Calculated properties

rev-vdW-DF2 run on O-atom adlayer on ZrSi2(021) (Si-terminated), axes c < a < b, 9.8 O atoms/nm² (remark: this method missed its lab check on pure metals) finished: mean adsorption energy per O atom, O taken from gaseous H2O minus H2, negative if exothermic = -1.33 eV